Simulation summary

Na2CsNbO4 (sodium cesium niobium oxide) [I-42m], -3% biaxial strain in the (001) plane, other dimensions held by LDA => energy relative to the unstrained cell 14.37 meV/atom, mean in-plane stress, positive in tension -4.945 GPa
stannite Cu2HgSnSe4 [I-42m], +3% shear strain between [001] and [110] by LDA => energy relative to the unstrained cell 2.141 meV/atom, shear stress 0.970 GPa
ordered CdS0.75Te0.25 [Cm], -1% uniaxial strain along [100] by Stillinger-Weber (force field) => energy relative to the unstrained cell 0.740 meV/atom, uniaxial stress, positive in tension -0.908 GPa
NaLa2TaO6 (sodium lanthanum tantalum oxide) [P21/c], +2.25% shear strain between [010] and [100] by r2SCAN+SOC => energy relative to the unstrained cell 1.234 meV/atom, shear stress 1.265 GPa
beta-HfMo2O8 [C2/c], +1% biaxial strain in the (001) plane by PET-MAD-S 1.6 (machine-learned potential) => energy relative to the unstrained cell 1.542 meV/atom, mean in-plane stress, positive in tension 1.880 GPa
CsRb2InBr3Cl [Pm], -0.8% biaxial strain in the (001) plane by r2SCAN => energy relative to the unstrained cell 0.231 meV/atom, mean in-plane stress, positive in tension -0.116 GPa
ordered Sc0.25Ga0.5Al0.25N [Pmm2], +1% uniaxial strain along [100] by r2SCAN => energy relative to the unstrained cell 0.893 meV/atom, uniaxial stress, positive in tension 2.503 GPa
Cd2SiS4 [I-42m], +2% uniaxial strain along [100] by PBEsol => energy relative to the unstrained cell 0.883 meV/atom, uniaxial stress, positive in tension 0.602 GPa
SrPdP (strontium palladium phosphide) [I41md], -1.5% uniaxial strain along [100], other dimensions held by MACE-MPA-0 (machine-learned potential) => energy relative to the unstrained cell 1.668 meV/atom, uniaxial stress, positive in tension -1.625 GPa
ordered In0.8Al0.2P0.8Sb0.2 [Imm2], +1.5% uniaxial strain along [010], other dimensions held by GFN1-xTB (tight binding) => energy relative to the unstrained cell 1.763 meV/atom, uniaxial stress, positive in tension 1.433 GPa
ScRhTe (scandium rhodium telluride) [F-43m], +0.75% biaxial strain in the (001) plane by rev-vdW-DF2 => energy relative to the unstrained cell 1.232 meV/atom, mean in-plane stress, positive in tension 1.249 GPa
Rb3WO3F3 [R3], +4.5% shear strain between [1-100] and [11-20] by PBEsol => energy relative to the unstrained cell 1.510 meV/atom, shear stress 0.566 GPa